First-principles data

When the reaction Al* + F* + H(Me2amd)(g) → Al(Me2amd)* + HF(g) (Me2amd = N,N'-dimethylacetamidinate) at a top Al atom (originally bonded to 3 F and 3 O) on fluorinated α-Al2O3(0001), with 10.2 F per nm² (in a rebuilt form of the surface, 1.37 nm² cell) is calculated with RPBE//r2SCAN+rVV10 (remark: not checked against measurements; the starting site has a lower form; the surface has many rebuilt forms, and lower ones may exist), the ligand uptake energy (negative = exothermic) is -0.11 eV.